We ran LDA on r2SCAN+rVV10 geometries on a freestanding (111)-oriented HfO2 thin film 5 cation layers thick, cut from the ferroelectric orthorhombic Pca2_1 phase (polarization along c, H2O adsorbed on both sides, 1 per side per 45 Å² surface cell) (remark: not checked against measurements; includes the effect of the field from its faces' net charge) and found that its surface excess energy per unit area relative to the parent crystal and gaseous H2O at 0 K, averaged over both sides is 0.936 J/m^2 and its energy above the monoclinic bulk (space group P21/c), with H2O referenced to the free molecule at 0 K is 311.1 meV per cation. We ran r2SCAN+rVV10 on a freestanding (111)-oriented Hf0.5Zr0.5O2 thin film 5 cation layers thick, cut from the ferroelectric orthorhombic Pca2_1 phase (polar axis c, Hf and Zr in alternate planes, in-plane lattice relaxed, with areas as cut, bare) (remark: not checked against measurements; includes the effect of the field from its faces' net charge) and found that its slab energy in excess of the bulk crystal divided by the total area of both surfaces is 1.628 J/m^2 and its ΔE vs. bulk monoclinic (P21/c) is 499.9 meV per cation. When a freestanding (111)-oriented ZrO2 thin film 5 cation layers thick, cut from the ferroelectric orthorhombic Pca2_1 phase (1 by 2 cell, polar axis c, positive face takes up 3 OH⁻ and negative face an equal number of H⁺ per 92 Å² cell) is calculated with one-shot HSE06 on r2SCAN+rVV10 orbitals and geometries (remark: not checked against measurements; includes the effect of the field from its faces' net charge), the surface excess energy per unit area relative to the parent crystal and gaseous H2O at 0 K, averaged over both sides is 0.851 J/m^2, the energy above the monoclinic bulk (space group P21/c), with H2O referenced to the free molecule at 0 K is 305.3 meV per cation and the energy of reaction of the pristine film with H2O, per charge pair formed on its faces (negative if exothermic) is -1.503 eV.